Computed values

formula; symmetry; system; functional; result
Ge4Si3C; Pm; -; r2SCAN+SOC; density of states within about 0.4 eV of the Fermi level 0.113 states/eV per atom
HfTa2Si3C6; P3m1, No. 156; -; r2SCAN+D3(BJ); density of states within about 0.4 eV of the Fermi level 0.288 states/eV per atom
HfS; P6_3/mmc, No. 194; -; HSE06; "density of states within about 0.4 eV of the Fermi level 0.234 states/eV per atom; highest zone-centre vibration of the computed cell 348.6 cm⁻¹"
Ta3N2S; P6_3/mmc, No. 194; -; WC; density of states within about 0.4 eV of the Fermi level 0.513 states/eV per atom
Ti3Sn; Pm-3m; -; HSE06; density of states within about 0.4 eV of the Fermi level 0.899 states/eV per atom
AlPd2Pt; I4/mcm, No. 140; -; r2SCAN+SOC; density of states within about 0.4 eV of the Fermi level 0.552 states/eV per atom
Au4Si; I-42m, No. 121; -; r²SCAN; density of states within about 0.4 eV of the Fermi level 0.132 states/eV per atom
Cu8Ni2IrCo; I4/mmm, No. 139; -; GGA-PBEsol; "density of states within about 0.4 eV of the Fermi level 0.819 states/eV per atom; shear modulus (Hill average) 70.63 GPa; Young's modulus (Hill average) 189.3 GPa; highest zone-centre vibration of the computed cell 277.1 cm⁻¹; largest spin moment on one atom 1.640 μB; energy of mixing from IrNiCu4 and CoNiCu4 in the P4/mmm structure -15.66 meV/atom"
Pt3AuAl8; Pm-3m; -; r²SCAN; density of states within about 0.4 eV of the Fermi level 0.354 states/eV per atom
Zr2Sc8CdMg; I4/mmm, No. 139; +1.6% equibiaxial strain in (110), other strain components zero; r²SCAN; "density of states within about 0.4 eV of the Fermi level 1.363 states/eV per atom; energy relative to the unstrained cell 5.728 meV/atom; mean in-plane stress, positive in tension 2.274 GPa"
Hf2SnSTe5; Cm; -; rVV10; density of states within about 0.4 eV of the Fermi level 0.550 states/eV per atom
In4AuCuSc6; I4/mmm, No. 139; -; GGA-PBEsol; density of states within about 0.4 eV of the Fermi level 0.833 states/eV per atom
CoIr4; I4/m, No. 87; -; LDA; "density of states within about 0.4 eV of the Fermi level 1.213 states/eV per atom; spin polarisation near the Fermi level -0.94 %; largest spin moment on one atom 0.750 μB"
Ti5NbC6; P-3m1, No. 164; -; GGA-PBEsol; "density of states within about 0.4 eV of the Fermi level 0.221 states/eV per atom; shear modulus (Hill average) 193.2 GPa; Young's modulus (Hill average) 469.8 GPa; elastic constant C11 533.1 GPa; elastic constant C12 140.1 GPa; elastic constant C13 158.1 GPa"
N2Te3O; Cc, No. 9; -; rev-vdW-DF2; density of states within about 0.4 eV of the Fermi level 0.236 states/eV per atom
Ag4ScY3; Im-3m, No. 229; -; GGA-PBEsol; "density of states within about 0.4 eV of the Fermi level 0.878 states/eV per atom; shear modulus (Hill average) 29.22 GPa; Young's modulus (Hill average) 77.99 GPa; highest zone-centre vibration of the computed cell 164.9 cm⁻¹; energy of mixing from YAg and ScAg in the Pm-3m structure 16.37 meV/atom; Poisson's ratio (Hill average) 0.335"